Calculated properties

SevenNet-l3i5+D3(BJ) (machine-learned potential) predicts that NaPSe3 in C2/m (remark: doubtful: it relaxed to a cell whose proportions differ from the given one's by over 8%) has a cell volume per atom of 25 Å^3/atom.